First-principles data

At the RPBE level, the (110) surface plane of rutile IrO2 (slab thickness = 12.8 Å) shows a work function of 6.00 eV.
According to WC, a sheet of TaNbW2S8 has a work function of 5.91 eV.
At the r²SCAN level, the (110) surface plane of tetragonal ordered PtCd0.5Zn0.5 in P4/mmm, No. 123 (slab thickness = 4.1 Å) shows a work function of 4.71 eV.
According to GGA-PBEsol, a free-standing 2D crystal of HfZr3S2Se4Te2 (remark: doubtful) has a work function of 5.10 eV.
At the GGA-PBE level, the (001) surface plane of MnP-type PtGe (slab thickness = 9.2 Å) shows a work function of 4.63 eV.
At the rev-vdW-DF2 level, the (001) surface plane of rocksalt ZrN in Fm-3m, No. 225 (slab thickness = 9.1 Å) shows a work function of 2.41 eV. Experimentally, ZrN (Fm-3m) has a work function of 3.9 eV.
According to GGA-PBEsol, the (010) surface plane of monoclinic W2MoGeSi5 in Cm, No. 8 (slab thickness = 4.5 Å) has a work function of 4.56 eV.
According to GGA-PBEsol, the (100) surface plane of orthorhombic CrCoCu in Imm2, No. 44 (slab thickness = 5.0 Å) (remark: doubtful) has a work function of 4.78 eV.